First-principles data

Al3Sc in Pm-3m, free-standing 0.65 nm diameter [100] nanowire, 8 atoms per repeat, as Al6Sc2 by PBEsol on rescaled r²SCAN geometries (remark: not checked against measurements) → E − E$_{bulk}$ per atom at 0 K 1.167 eV/atom, excess energy per unit nominal surface area at 0 K 1.80 J m⁻²
ordered Hf$_{0.5}$Zr$_{0.5}$O$_{2}$ in Cmmm, erbium-for-hafnium substitution (Er$_{Hf}$) by DD-RSH-CAM (remark: a lower state may be missing; the carriers may be the host's own; a charge may not be stable; this method missed its lab check; 4f levels left out) → (1+/0) donor level above the valence band 0.80 eV, (1+/0) donor level below the conduction band 5.65 eV
sublimation 1/2 Al2(NHtBu)2Cl4(s) → AlC4Cl2H10N(g), molecular crystal, space group P21/c, Z = 2 in the primitive cell, hypothetical structure based on the Ga analogue by rev-vdW-DF2 (remark: this method missed its lab check on differences between like compounds; this functional's sublimation energies depend on the pseudopotentials) → sublimation energy at 0 K without ZPE 198.8 kJ mol⁻¹, enthalpy of sublimation at 298 K 192.7 kJ mol⁻¹
GaN (wurtzite), Zn content 16.7% and Si content 16.7% of cation sites, (0001) film, 0% biaxial strain, one Ga$_{32}$Zn$_{8}$Si$_{8}$N$_{48}$ SQS, single-domain by r²SCAN+rVV10 (remark: not checked against measurements) → piezoelectric stress constant e33 0.74 C/m2, piezoelectric stress constant e31 -0.42 C/m2, piezoelectric stress constant e15 -0.30 C/m2, effective piezoelectric stress coefficient e$_{31}$,f of a clamped film -0.61 C/m2
In_3 cluster adsorbed on the α-cristobalite SiO$_{2}$(101) surface at a coverage of 4.9 single silanols/nm², lowest-energy structure lying parallel to the surface by r²SCAN+rVV10 (remark: may include a change of the surface itself) → shortest intracluster In–In distance 2.89 Å, closest contact with a surface H atom 2.75 Å, overall charge state of the cluster from Bader charge analysis 0.22 e, total Hirshfeld spin moment of the cluster 0.9 μ_B, adhesion energy from a single-point free-cluster reference at the supported geometry (positive if bound) 0.71 eV
clean W(110) surface, reaction Mo(PhEt)2 → C16H19Mo* + H* (by C-H scission; Mo(PhEt)2 = bis(ethylbenzene)molybdenum) at a full inhibitor layer of acetylacetone (enol) (bound by Hacac → C5H7O2* + ½ H2; 2.7 per nm²), slab cell with a surface area of 1.48 nm² by r²SCAN+rVV10 (remark: not checked against measurements; an unconfirmed saddle) → E$_{TS}$ relative to the separated reactants 1.06 eV, activation energy from the adsorbed state 1.82 eV, ΔE‡ shift of the TS level by the inhibitor (inhibited − uninhibited, best site on each) 4.96 eV
bare RuAl(110) surface, C atom (bonded to 2 H and C, and to 2 Ru of the surface; one of 2 alike) of intact adsorbed (2,4-dimethylpentadienyl)(ethylcyclopentadienyl)ruthenium, at a coverage of 1.00/nm² by PBEsol ΔSCF on r²SCAN+rVV10 geometries (remark: its lab check passed, but had no case like this; partly dissociated, with a bond stretched by over 18%) → C 1s core-level binding energy (CLBE, Fermi-level reference, aligned to one measured peak) 284.33 eV
gaseous RhF2(OH)⁺, doublet, cation of: difluoro(hydroxo)rhodium by ωB97M-V//ωB97X-D3(BJ) (remark: a ground state's spin is unsure) → electronic energy of the quartet relative to the doublet 0.12 eV
an adlayer of (CH3)3CN on N-terminated ε-TaN(10-11), 1.12 nm² cell by optB88-vdW//rev-vdW-DF2 (remark: not checked against measurements; a forced packing, past saturation) → coverage-dependent average formation energy per adsorbate, θ = 4.5 nm⁻², relative to CH$_{4}$, NH$_{3}$ and H$_{2}$ in the gas phase 1.99 eV
In-Ga-Zn oxide (amorphous, 3:2:1 metal atomic ratio), In atom (bonded to 5 O at 2.09 to 2.23 Å), pristine structure from quench run 1 by LAK on r²SCAN geometries (remark: such values missed their lab check, which had only other elements; a learned potential made the glass) → ¹¹⁵In quadrupolar coupling constant C_Q 281 MHz
zinc-blende aluminium phosphide in F$\bar{4}$3m, interstitial titanium atom (Ti$_{i}$) by r²SCAN with HSE06 band edges (remark: a lower state may be missing; less sure for a partly filled d or f shell) → (2+/1+) double donor level above the valence band 0.85 eV, (2+/1+) double donor level below the conduction band 1.43 eV
gaseous ZrCl(NH2), name: amidochlorozirconium by ωB97X-D3(BJ) (remark: a ground state's spin is unsure) → net Hirshfeld charge on the Zr atom 0.44 e, net Hirshfeld charge on the Cl atom -0.27 e, stockholder (Hirshfeld) charge on the amido ligand -0.17 e, integrated spin density on the Zr atom (Hirshfeld partitioning) 1.93, integrated spin density on the Cl atom (Hirshfeld partitioning) 0.04, Hirshfeld-integrated spin density on the amide (NH2) ligand 0.03